Formula & Space group & System & Functional & Result \\
\hline
Ag3Cu2 & P4/nmm & (101) surface, 11.2 Å film & r²SCAN & surface energy per unit area 1.23 J/m^2 \\
orthorhombic Ga2AlN3 & C222_1 & neutral V_Ga center (site 1 of 2), supercell of 48 atoms & LDA & total magnetization of the cell 3 μ_B; maximum local spin moment 0.666 μ_B \\
orthorhombic Ti3SiO & Cmcm & Ge_Si center, on 1 of 6 sublattice sites & MACE-MPA-0 (machine-learned potential) & substitution energy 0.27 eV \\
monoclinic Ga3AlN2As2 (0 1 0) surface & Cm & 8.9 Å thick layer & PBEsol & electron affinity 4.36 eV \\